Calculated properties

According to SCAN, CS2 (P-3m1) (remark: doubtful: it includes the strain energy of another functional's geometry) has a ΔE relative to Pa-3 of 1259 meV atom⁻¹. At the LDA level, MoO2 (Pbcn) (remark: doubtful: it includes the strain energy of another functional's geometry) shows a ΔE relative to Pa-3 of -316.9 meV atom⁻¹. At the r²SCAN level, silicon(IV) oxide (#141) shows a ΔE relative to Pa-3 of -325.2 meV atom⁻¹. At the vdW-DF3-opt2 level, elemental phosphorus (#136) shows a ΔE relative to Pa-3 of -436.2 meV atom⁻¹.